compound; system; functional; remark; result
C on Si's site with added F near the interface of nitrided SiO2 on the polar faces of 4H-SiC; 3.2 Å inside 4H-SiC at interface 1 with nitrided SiO2 (Si face, (0001)); TASK; "one site in one model; the same calculation in HSE06 missed its lab check"; ε(0/-1) − E_VBM, 4H-SiC 2.09 eV
O at an interstitial site near the interface between (0001)-oriented 4H-SiC and its Al2O3 overlayer; d = 5.0 Å into 4H-SiC, interface 2, 4H-SiC (000-1) (C face)/Al2O3, q = +2: bonded to 1 C + 2 Si, q = -2: bonded to 3 Si; TASK; "one site in one model; one charge is only metastable; the same calculation in HSE06 missed its lab check"; "ε(+2/+1) − E_VBM, 4H-SiC -0.49 eV; ε(+1/0) − E_VBM, 4H-SiC -0.22 eV"